PBE+D3(BJ) gives SeS5 [C2] a K0 of 17 GPa.

PET-MAD-S 1.6 (machine-learned potential) gives PtPdGe2 [Pmn2_1] a K0 of 130 GPa.

PET-MAD-S 1.6 (machine-learned potential) predicts that B1 aluminium arsenide has a K0 of 87 GPa. As measured, AlAs (F-43m) has a bulk modulus of 75.3 GPa.

MACE-MPA-0 (machine-learned potential) predicts that GeTiO4 [Pmmm] has a K0 of 189 GPa.

MACE-MPA-0+D3(BJ) (machine-learned potential) predicts that InGaP6O18 [P1] has a K0 of 55 GPa.

revPBE+D3 gives MgCdZn2O4 [Pm] a K0 of 110 GPa.

PBE predicts that zincblende SiGe has a K0 of 76 GPa.

PET-OMat-S+D3(BJ) (machine-learned potential) predicts that Na2Se2S [Cmc21] has a K0 of 27 GPa.

PBE gives Sn2SiGe3 [Cm] a K0 of 53 GPa.

PBEsol gives antiperovskite Ca3SnO [Pm-3m] a K0 of 60 GPa.

PBEsol gives SnSiO4 [C2221] a K0 of 9 GPa.

MACE-MPA-0+D3(BJ) (machine-learned potential) gives Mg2SiGeO6 [Cm] a K0 of 159 GPa.

PET-MAD-S 1.6+D3(BJ) (machine-learned potential) gives InGa5P3As3 [Cm] a K0 of 70 GPa.

GFN1-xTB (tight binding) predicts that Si7C [P-43m] has a K0 of 106 GPa.

PET-OMat-S (machine-learned potential) predicts that ZrTi2N3 [C2/m] has a K0 of 250 GPa.

PET-OMat-S (machine-learned potential) predicts that Mn2SiGe [P21] has a K0 of 110 GPa.

PET-OMat-S (machine-learned potential) gives Zr3Sn3N8 [R-3m] a K0 of 169 GPa.

GFN1-xTB (tight binding) predicts that NaLiAg8Cl10 [P-1] (remark: doubtful: it relaxed to a cell whose proportions differ from the given one's by over 8%) has a K0 of 48 GPa.

MACE-MPA-0 (machine-learned potential) predicts that InAlO3 [R3c] has a K0 of 167 GPa.

r2SCAN+D4 predicts that CdMgHg2STe3 [Pm] has a K0 of 44 GPa.

SevenNet-0 (machine-learned potential) gives Fe2PtNi9 [P-3m1] a K0 of 209 GPa.

PET-MAD-S 1.6 (machine-learned potential) gives Cd3F2Br4 [I4/mmm] a K0 of 31 GPa.

PET-OMat-S (machine-learned potential) gives Hf2TiCN2 [P-3m1] a K0 of 246 GPa.

SevenNet-l3i5+D3(BJ) (machine-learned potential) predicts that InGaAl2O6 [R3] has a K0 of 204 GPa.

PBE gives FeNiSe2 [P-3m1] a K0 of 125 GPa.

PET-OMat-S (machine-learned potential) gives TiCoNiAl [P4mm] a K0 of 155 GPa.

PET-MAD-S 1.6+D3(BJ) (machine-learned potential) gives In2TeSe [R3m] a K0 of 27 GPa.

SevenNet-0+D3(BJ) (machine-learned potential) gives InGa4P2As3 [R3m] a K0 of 67 GPa.

PET-OMat-S (machine-learned potential) predicts that Co3NiGeSi3 [Pm] has a K0 of 172 GPa.

PBE predicts that CsScMoWO8 [P3m1] has a K0 of 23 GPa.

PET-OMAD-S (machine-learned potential) predicts that Mg6AsP2Br3 [R32] has a K0 of 44 GPa.

MACE-MPA-0 (machine-learned potential) gives Sc2CN [P4/mmm] a K0 of 164 GPa.